Within DFT (PBEsol), hexagonal Y3CuZrS7 (space group P63mc, hexagonal) (remark: doubtful) is found to have a mh* (harmonic average over directions) of 1.337 m₀.
rhombohedral Li2ReBr6 (space group R-3, rhombohedral) was studied in r2SCAN+rVV10 (remark: not the ground state; doubtful), where its mh* (harmonic average over directions) equals 1.984 m₀.